First-principles data

r2SCAN+rVV10 run on a-SiO2 slab with a surface OH concentration of 4.1 per nm², reaction O-H* + O-SnMe(NMe2)2* → (O)2SnMe(NMe2)* + HNMe2 (later ligand exchange; following O-H* + SnMe(NMe2)3 → O-SnMe(NMe2)2* + HNMe2; the grafted Sn is bonded to one O of the surface), simulation cell of area 1.45 nm² (remark: this method missed its lab check on barriers; a higher saddle may lie on the way; one patch of a glass that a learned potential made) finished: activation barrier = 0.43 eV, reverse barrier (from the adsorbed products) = 0.91 eV, overall barrier (largest rise from any state to a later one, desorption included) = 1.08 eV
RPBE on rescaled r2SCAN geometries run on Al [Fm-3m], interstitial P, most stable site, P next to 6 Al, host Al displaced off the lattice sites, P taken from P2 gas (remark: not checked against measurements) finished: solution energy (without zero-point energy) = 1.59 eV, solution energy (with zero-point energy from r2SCAN) = 1.62 eV
r²SCAN run on rhombohedral LaAlO3 [#167], fluorine–vacancy complex (F_O–V_La), charge -2, atom: F with 2 Al at 1.98 Å and 3 La at 2.70 to 2.93 Å, part of the defect finished: Bader charge of F (ground state) = -0.90 e
DD-PBE0 run on substitutional Cl on the O site in amorphous Ga-Zn-O (Ga:Zn = 1:1), O site, first coordination shell in the undefected structure: 2 Ga (1.83, 1.88 Å) + 1 Zn (1.99 Å) (remark: a learned potential made the glass; not checked against measurements; one site in one model; includes a lasting rearrangement of the glass) finished: reaction energy of filling the O vacancy (negative if favourable) (from ½Cl2, charge 0 when empty and +1 when filled, Fermi level at the conduction band minimum) = -1.29 eV
HSE06 run on an N vacancy near the interface of Si2N2O on Si(001), 1.4 Å into the amorphous Si2N2O from interface 1, at a site bonded to 3 Si (remark: one site in one model; a metastable level; includes a wider rearrangement of the stack; this method missed its lab check) finished: transition level above valence band of Si (0/-1) = 0.84 eV, transition level below conduction band of Si (0/-1) = 0.29 eV, transition level above valence band of amorphous Si2N2O (0/-1) = 2.39 eV, transition level below conduction band of amorphous Si2N2O (0/-1) = 2.62 eV
r2SCAN+rVV10 run on Nb adatom on freestanding 1H-MoS2 (monolayer) with one Mo atom substituted by Re, adatom at its binding site (remark: this method missed its lab check) finished: distance from the sheet's mid-plane = 2.78 Å
r²SCAN run on AlN, platinum substitutional on aluminum (Pt_Al), total magnetization (μB): 2 for q = +1, 3 for q = 0 (remark: from an extrapolated curve; such barriers missed their lab check, and real ones can be far lower) finished: classical capture barrier from the configuration-coordinate curves (electron capture at charge +1) = 2.46 eV
PBEsol on HSE06 geometries run on m-ZrO2, chromium substitutional on zirconium (Cr_Zr), charge +1, spin 1/2, about C1 symmetry, nucleus: O with 1 Cr at 2.03 Å and 3 Zr at 2.18 to 2.55 Å, 2.03 Å from the atom with the most spin finished: isotropic ¹⁷O hyperfine coupling a = 1.88 MHz, axial ¹⁷O hyperfine coupling b (A∥ = a + 2b) = -5.46 MHz, quadrupole coupling eQVzz/h of ¹⁷O = -3.15 MHz, net spin on the atom (in its Voronoi cell) = 0.010 electrons
ωB97M-V//ωB97X-D3(BJ) run on reactant complex (RC) of the protolysis WO(NH2)2Cl2(g) + NH3(g) → WO(NH2)3Cl(g) + HCl(g), spin-zero state (remark: not checked against measurements) finished: enthalpy at 298 K relative to the separated reactants = -72.3 kJ/mol
r²SCAN run on a-Ga-Zn-O (cation ratio Ga:Zn = 2:1), O atom (bonded to 2 Ga and 1 Zn; 1.63 Å from the defect) at an O vacancy with one H 3.4 Å away (charge +1; as H on metal; the missing O was bonded to 2 Ga and 1 Zn; the metals nearest to the vacant site are Ga at 1.7 Å, Ga at 2.0 Å, Zn at 2.1 Å, Ga at 3.3 Å and Zn at 3.4 Å) (remark: such values missed their lab check; a learned potential made the glass) finished: quadrupole coupling C_Q of ¹⁷O = 5.73 MHz, field-gradient asymmetry η = 0.24
r²SCAN run on Ru(0001), with a full layer of H in fcc hollows, recoil ejection of RuH from the surface, outward-normal kick to the whole RuH group incl. shared ligands, 9 Ru-Ru, 2 Ru-H and 2 H-Ru bonds to the surface, Ru 1.04 Å below the highest atom, 1.01 nm² cell, 0 K finished: mean length of its Ru-Ru bonds to the surface (before the kick) = 2.67 Å, mean length of its Ru-H bonds to the surface (before the kick) = 1.87 Å, mean length of its H-Ru bonds to the surface (before the kick) = 1.87 Å, Ru-H bond length within the group (before the kick) = 1.87 Å, total Bader charge of the group (before the kick) = -0.04 e, Bader charge of the kicked Ru (before the kick) = 0.18 e
TASK run on interstitial H near the interface of SiO2 on GaN(1-100), 5.3 Å into the GaN from interface 1, bonded to 1 N at charge +1, bonded to 3 Ga at charge -1 (remark: one site in one model; a metastable level in HSE06; the same calculation in HSE06 missed its lab check) finished: transition level above valence band of GaN (0/-1) = 1.34 eV
HSE06 run on beta-Ga2O3 [#12], fluorine–lithium complex (F_O–Li_Ga), charge +2, spin 3/2, on the Ga site with 4 O at a mean 1.84 Å and the O site with 4 Ga at a mean 2.01 Å, about Cs symmetry, nucleus: O with 1 Li at 1.88 Å and 2 Ga at 2.02 Å, with the most spin (remark: the ground state is unsure) finished: isotropic ¹⁷O hyperfine coupling a = -16.4 MHz, axial ¹⁷O hyperfine coupling b (A∥ = a + 2b) = -44.6 MHz, quadrupole coupling eQVzz/h of ¹⁷O = -14.9 MHz, field-gradient asymmetry η = 0.18, net spin on the atom (in its Voronoi cell) = 0.924 electrons, net s spin on the atom (in its PAW sphere) = 0.013 electrons
rev-vdW-DF2 run on adsorbed CH on Al-terminated NiAl(100) finished: net Bader charge on the adsorbate = -2.15 e, work function change on adsorption (one adsorbate per 1.0 nm²) = -0.13 eV, highest harmonic wavenumber of the adsorbate = 2909 cm-1
HSE06 on r2SCAN+rVV10 geometries run on Sr/Ge co-doped zinc-blende GaN (16.7% Sr and 16.7% Ge, as fractions of cation sites), fully relaxed, single Ga32Sr8Ge8N48 SQS (remark: this method missed its lab check) finished: calculated band gap (counting any defect levels) = 1.66 eV
CCSD(T)//ωB97X-D3(BJ) run on gas-phase ion-pair formation e⁻ + ZrF(NMe2) → ZrF⁻ + NMe2⁺ (rearranged) + e⁻ (remark: not checked against measurements; a ground state's spin is unsure) finished: thermochemical threshold energy at 0 K = 8.70 eV
r²SCAN run on A-type La2O3, native oxygen interstitial (O_i), total magnetization (μB): 0 for q = +2, 1 for q = +1, metastable minimum for q = +1 (remark: one charge is never the lowest (negative U); one vibration describes it poorly; from an extrapolated curve; such values missed their lab check) finished: Huang Rhys factor (charge +2, from the geometry of charge +1) = 39, Huang Rhys factor (charge +1, from the geometry of charge +2) = 170
r²SCAN run on a-In-Ga-O (cation ratio In:Ga = 2:1), O atom (bonded to 1 In and 2 Ga; to 2 In and 2 Ga without the defect; 2.00 Å from the defect) at interstitial H (charge +1; as a hydroxyl; nearest metals In at 2.5 Å, Ga at 2.6 Å, In at 2.6 Å, Ga at 2.8 Å and In at 2.8 Å) (remark: not checked against measurements; a learned potential made the glass; without the cell's charged background, about 0.2 eV higher per unit of positive charge; with the core hole its sign may differ) finished: initial-state O 1s binding-energy shift (relative to its element's mean in the defect-free film) = 0.17 eV, initial-state O 1s binding-energy shift (relative to the same atom without the defect) = 0.01 eV
r²SCAN run on amorphous phase of In-Ga-Zn-O with 1:3:6 cation stoichiometry, Ga atom (bonded to 5 O; 3.74 Å from the defect) at an O vacancy holding one H (charge +1; as H on metal; the missing O was bonded to 2 Ga and 1 Zn; nearest metals Ga at 1.8 Å, Ga at 1.8 Å, Zn at 2.6 Å, Zn at 3.2 Å and Ga at 3.4 Å) (remark: such values missed their lab check; a learned potential made the glass) finished: quadrupole coupling C_Q of ⁷¹Ga = -17.2 MHz, field-gradient asymmetry η = 0.40
LAK with a full core hole on r2SCAN geometries run on amorphous In-Ga-Zn oxide (In:Ga:Zn = 1:2:1), O atom (neighbours Ga at 1.83 Å (which has 4 O), Ga at 1.87 Å (4 O), Zn at 1.93 Å (4 O)), defect-free, quenched sample 7, 1 eV broadening, energy scale calibrated to ZnO's measured peak (remark: such values missed their lab check; a learned potential made the glass) finished: onset of the O K-edge absorption (where the cross-section reaches 0.25 Mb) = 533.03 eV, centroid of the O K-edge absorption (over 528 to 548 eV) = 538.58 eV, peak energy of the O K-edge absorption (1st of 2 peaks) = 535.6 eV, peak energy of the O K-edge absorption (2nd of 2 peaks) = 543.7 eV
r2SCAN with HSE06 band edges run on ceria (CeO2), cadmium substitutional on cerium (Cd_Ce), optimal growth conditions for doping, Cd at -1.42 eV and Ce at -8.97 eV on a chemical-potential scale where the pure elements are 0 (remark: not checked against measurements) finished: formation energy with Fermi level at valence band top (charge +3) = 1.53 eV, formation energy with Fermi level at valence band top (charge +1) = 2.43 eV, formation energy with Fermi level at valence band top (charge 0) = 3.55 eV, formation energy with Fermi level at valence band top (charge -1) = 4.92 eV, formation energy with Fermi level at valence band top (charge -2) = 5.79 eV, formation energy with Fermi level in mid gap = 2.16 eV
DD-PBE0 on HSE06 geometries run on 4H-SiC, calcium substitutional on silicon (Ca_Si), 4H polytype, charge -1, spin 1/2, on the quasi-cubic site of Si, about Cs symmetry, nucleus: C with 4 Si at 1.87 to 1.90 Å, 2.73 Å from the atom with the most spin, mean of 2 alike finished: isotropic ¹³C hyperfine coupling a = 13.8 MHz, axial ¹³C hyperfine coupling b (A∥ = a + 2b) = 6.40 MHz, net spin on the atom (in its Voronoi cell) = 0.055 electrons
rev-vdW-DF2 run on SiH2Cl adsorbed on the Si-terminated TaSi2(10-12) surface pre-covered by 6.5 I nm⁻², A = 1.53 nm² (remark: this method missed its lab check on clean surfaces; an adsorbed state may be short-lived; the search may have missed a lower arrangement of the layer) finished: formation energy (against SiH4(g), HCl(g) and H2(g)) = -0.15 eV, change in adsorption energy from the clean surface (positive if weaker) = 1.62 eV
r2SCAN + T-matrix and Boltzmann transport run on ZnInGaO4 [#160], iron substitutional on zinc (Fe_Zn), ordered configuration, +1 charge state, 5 unpaired spins, carrier scattering excluded, defect density 1e20 cm⁻³ (remark: this method missed its lab check on dopants that give free carriers; the defect's scattering is probably a little low; leaves out scattering by the defect's spin or reorientation; the real, disordered material conducts heat much less well) finished: mean phonon-defect scattering rate from the force-constant change alone (0.5 THz) = 0.0023 ns⁻¹, mean phonon-defect scattering rate from the force-constant change alone (1 THz) = 0.047 ns⁻¹, mean phonon-defect scattering rate from the force-constant change alone (1.5 THz) = 0.39 ns⁻¹, mean phonon-defect scattering rate from the force-constant change alone (2 THz) = 1.3 ns⁻¹